Calculated properties

* orthorhombic Ca2SnO4 [Pbca, #61]: r2SCAN formation energy -2.69 eV per atom
* (100)-oriented rock-salt ThSe surface: r2SCAN work function 2.38 eV
* orthorhombic WGe2 [Cccm, #66]: a learned potential, on a structure that the potential relaxed and DFT didn't volume by a learned potential, on a structure that it relaxed and DFT didn't 14.98 Å³ per atom, formation energy by a learned potential, on a structure that it relaxed and DFT didn't 0.109 eV per atom, energy above rivals by a learned potential, on a structure that it relaxed and DFT didn't 109 meV per atom
* orthorhombic Sn3Ge [Pmn2_1, #31]: PBEsol net magnetic moment 0.00 μB per atom
* orthorhombic Sc2MgB6 [Pbam, #55]: r2SCAN bulk modulus 177 GPa
* tetragonal Cs2Cd2ZnSnSb4 [P4_2/mcm, #132], non-spin-polarized: HSE06 density 5.50 g/cm³
* ilmenite-type ZnSnO3 [R-3, #148]: r2SCAN+rVV10 volume 11.3 Å³ per atom
* Zn5Ga12O2N14 [Pm]: HSE06 calculated band gap 1.93 eV
* (112)-oriented tetragonal ZnBeSi2N4 surface [I-4, #82]: r2SCAN (remark: may be polar) surface energy 3.01 J/m²
* Ti3RuOs2 [P-3m1]: r2SCAN density 11.90 g/cm³, energy above competing phases 1 meV/atom, cohesive energy 6.88 eV/atom, states at Fermi level 0.19 per eV per atom
* Ga4Ge3O12 [C2/m], (001) surface: r2SCAN surface energy 1.01 J/m²
* monoclinic CuPd4O5 [C2/c, #15]: r2SCAN+U density 7.78 g/cm³
* Ag6Sn3Ge4Si3P12 [R3], (3-1-21) surface: r2SCAN+rVV10 (remark: may be polar) surface energy 1.03 J/m²
* tetragonal PbPt2S3 [P4_12_12, #92], temperature: 300: r2SCAN lattice thermal conductivity along c at 300 K by the Boltzmann equation in r2SCAN 1.79 W/(m K)
* hexagonal BaPt3Zn2 [P6/mmm, #191]: optB86b-vdW density 12.57 g/cm³, energy above competing phases -66 meV/atom, states at Fermi level 0.32 per eV per atom
* orthorhombic TcGa2Sn [Cmce, #64]: r2SCAN+rVV10 density 7.44 g/cm³, energy above competing phases 258 meV/atom, cohesive energy 4.00 eV/atom, states at Fermi level 0.33 per eV per atom
* monoclinic Ir2Pt3P10 [Pc, #7]: r2SCAN shear modulus 135 GPa, Young's modulus 330 GPa
* orthorhombic KBaBi [Pnma, #62], temperature: 600, bands: hse06, carriers: electrons, doping: 19: perturbation theory (r2SCAN) electronic permittivity, as AMSET was given it 8.4
* tetragonal Mg3BeSe4 [I-42m, #121]: HSE06 volume 23.8 Å³ per atom
* orthorhombic Ni3Ge2 [Pmmn, #59]: r2SCAN density 8.57 g/cm³, energy above competing phases 25 meV/atom, cohesive energy 4.59 eV/atom, states at Fermi level 0.43 per eV per atom
* (130)-oriented orthorhombic LaSc2Te4 surface [Cmcm, #63]: r2SCAN+rVV10 work function 3.40 eV
* trigonal Ge2As2Se5 [P-3m1, #164]: r2SCAN+D4 density 5.62 g/cm³, energy above competing phases 110 meV/atom
* monoclinic YThB5 [C2/c, #15]: r2SCAN shear modulus 104 GPa, Young's modulus 248 GPa
* orthorhombic SiB2O5 [P2_12_12_1, #19]: harmonic phonons in HSE06 (as a correction to r2SCAN's) lowest optical phonon at Γ (negative if imaginary) by HSE06 69 cm⁻¹, highest phonon at Γ without the LO shift by HSE06 1442 cm⁻¹, lowest phonon among the waves that double the cell (negative if imaginary) by HSE06 45 cm⁻¹, most imaginary phonon (negative, or 0 if there is none) by HSE06 0 cm⁻¹, highest phonon by HSE06 1443 cm⁻¹, mean phonon frequency by HSE06 672 cm⁻¹
* Sr2La2MgO4(O2)2 [C2/c]: r2SCAN density 5.46 g/cm³, energy above competing phases 71 meV/atom, cohesive energy 5.54 eV/atom
* tetragonal Cu3In [I4/mmm, #139]: r2SCAN resistivity at 300 K of a square wire 8 nm wide in r2SCAN 14.4 μΩ cm
* (310)-oriented tetragonal CaIn4Sn4 surface [I4/mmm, #139]: r2SCAN work function 3.99 eV
* monoclinic Lu4HfGe2O12 [Cm, #8]: HSE06 calculated least direct gap 5.97 eV, calculated band gap with spin-orbit coupling 5.87 eV, density 8.98 g/cm³, energy above competing phases -9 meV/atom
* trigonal ScAl9N10 [P3m1, #156]: r2SCAN volume 10.6 Å³ per atom
* orthorhombic CdZnSbAs [P2_12_12_1, #19], temperature: 600, bands: hse06, carriers: holes, doping: 19: phonons at Γ and the response to a field (r2SCAN) static permittivity, as AMSET was given it 27.8, polar phonon's effective energy 14 meV
* MgPtO3 [P21/c], (001) surface: r2SCAN surface energy 1.63 J/m²
* orthorhombic Ba2In2O4(O2) [Amm2, #38]: r2SCAN, Reuss's bound at 300 K Reuss bulk modulus at 300 K by r2SCAN 99.6 GPa